Calculated properties

orthorhombic YAlB₄ [Cmmm, orthorhombic]
functional: the RPA on formation and cohesion (on PBEsol's orbitals)
E_f (RPA): -0.55 eV atom⁻¹
cohesive energy in the random-phase approximation: 5.41 eV atom⁻¹